Calculated properties

the (110) chalcopyrite silver thiogallate surface (I-42d) (film thickness 10.0 Å) was studied in r2SCAN, where its electron affinity equals 4.10 eV.